1. CdSn3O4 (Pm-3m): PW91 density of states within about 0.2 eV of the Fermi level 0.116 states/eV per atom
2. FeCoB2 (Pmc2_1): MACE-MPA-0 (machine-learned potential) volume 7.7 Å³ per atom